r2SCAN meta-GGA gives a (10-10) slab of rhombohedral LiSbF6 (R-3) (4.5 Å thin film) a surface energy of 1.56 J/m².
PET-OMAD-S (machine-learned potential) predicts that the (010) surface of ZnSnAsSb (Cc) (12.9 Å film) has a surface energy of 0.53 J/m².
PET-OMat-S (machine-learned potential) gives the (001) surface of Cu6Zn5Ge (P2/m) (6.4 Å film) a surface energy of 0.98 J/m².
PET-OMat-S (machine-learned potential) gives a (10-10) slab of trigonal WTi2O6 (P-31m) (12.9 Å thin film) a surface energy of 1.39 J/m².
r2SCAN meta-GGA predicts that a (10-11) slab of rhombohedral Cu7Al6 (R-3m) (4.1 Å thin film) has a surface energy of 1.42 J/m².
SevenNet-0 (machine-learned potential) predicts that a (11-20) slab of hexagonal MgYbGa4 (P-6m2) (8.7 Å thin film) has a surface energy of 0.69 J/m².
DFT (PBEsol) gives a (001) slab of tetragonal Ti2As (I4/mmm) (7.0 Å thin film) a surface energy of 1.76 J/m².
BEEF-vdW gives a (110) slab of tetragonal Ti4Rh5Al (P4/mmm) (8.2 Å thin film) (remark: doubtful: it includes the strain energy of another functional's geometry) a surface energy of 1.95 J/m².
DFT (PBEsol) gives a (100) slab of monoclinic Zr2Te (C2/m) (7.6 Å thin film) a surface energy of 0.90 J/m².
r2SCAN+D4 gives the (010) surface of Ga3P2As (Cc) (11.7 Å film) a surface energy of 0.96 J/m².
PET-OMat-S (machine-learned potential) predicts that the (10-10) surface of Hf5MoN6 (P-62m) (9.2 Å film) has a surface energy of 1.92 J/m².
GAM predicts that a (100) slab of tetragonal MoPt4 (I4/m) (9.3 Å thin film) (remark: doubtful: it includes the strain energy of another functional's geometry) has a surface energy of 2.41 J/m².
r2SCAN+rVV10 predicts that the (10-10) surface of SrNiO3 (P63mc) (13.9 Å film) has a surface energy of 0.90 J/m².
HSE06 hybrid DFT gives a (110) slab of tetragonal MgHfNi2Bi2 (I-42d) (4.4 Å thin film) (remark: doubtful: it includes the strain energy of another functional's geometry) a surface energy of 1.09 J/m².
r2SCAN+D3(BJ) gives a (100) slab of orthorhombic Si4C3Ge (Pmn2_1) (8.0 Å thin film) a surface energy of 1.70 J/m².
r2SCAN+SOC gives a (100) slab of tetragonal HfNb2Si2 (P4/mbm) (3.4 Å thin film) a surface energy of 2.82 J/m².
optB88-vdW gives the (100) surface of Ca2Pt2In (C2/c) (19.3 Å film) (remark: doubtful: it includes the strain energy of another functional's geometry) a surface energy of 1.13 J/m².
DFT-LDA gives the (0001) surface of TiAl (R-3m) (9.1 Å film) (remark: doubtful: it includes the strain energy of another functional's geometry) a surface energy of 0.86 J/m².
HSE12s+SOC gives a (110) slab of L21 Ni2CuSb (10.4 Å thin film) (remark: doubtful: it includes the strain energy of another functional's geometry) a surface energy of 1.20 J/m².
r2SCAN+D3(BJ) predicts that the (110) surface of ZrAuGa (Pnma) (6.9 Å film) has a surface energy of 2.09 J/m².
SevenNet-0 (machine-learned potential) predicts that a (110) slab of cubic ScRhCuAl (F-43m) (8.7 Å thin film) has a surface energy of 1.22 J/m².
DFT (PBEsol) predicts that the (110) surface of TlCuZrSe3 (Cmcm) (3.7 Å film) has a surface energy of 0.77 J/m².
SevenNet-l3i5 (machine-learned potential) gives a (010) slab of Sr2PbO4-type Mn2GeO4 (4.6 Å thin film) (remark: not the ground state) a surface energy of 0.99 J/m².
r2SCAN+D3(BJ)-ATM+SOC gives a (110) slab of tetragonal Ta4NbMo5 (P4/mmm) (6.8 Å thin film) (remark: doubtful: it includes the strain energy of another functional's geometry) a surface energy of 3.23 J/m².
WC predicts that a (001) slab of monoclinic Hf2TiN2 (C2/m) (22.5 Å thin film) (remark: doubtful: it includes the strain energy of another functional's geometry) has a surface energy of 2.63 J/m².
HSEsol gives a (001) slab of orthorhombic CaNiIn2 (Cmcm) (15.0 Å thin film) (remark: doubtful: it includes the strain energy of another functional's geometry) a surface energy of 1.33 J/m².
r2SCAN meta-GGA gives a (010) slab of orthorhombic Zr2ZnAl (Amm2) (6.7 Å thin film) a surface energy of 1.77 J/m².
r2SCAN+D3(BJ) gives a (010) slab of monoclinic Cd3ZnS3Se (Cm) (10.2 Å thin film) (remark: doubtful: it includes the strain energy of another functional's geometry) a surface energy of 0.49 J/m².
GAM predicts that a (110) slab of tetragonal Ta3WMo2 (P4/mmm) (4.5 Å thin film) (remark: doubtful: it includes the strain energy of another functional's geometry) has a surface energy of 3.41 J/m².
PET-MAD-S 1.6 (machine-learned potential) predicts that the (101) surface of ZnAl2Se4 (I-42m) (9.7 Å film) has a surface energy of 0.61 J/m².
HSE06 hybrid DFT gives a (110) slab of monoclinic InGaBi2 (C2/m) (12.8 Å thin film) (remark: doubtful: it includes the strain energy of another functional's geometry) a surface energy of 0.37 J/m².
DFT (PBEsol) predicts that the (110) surface of BeHgS2 (I-42d) (5.8 Å film) has a surface energy of 0.45 J/m².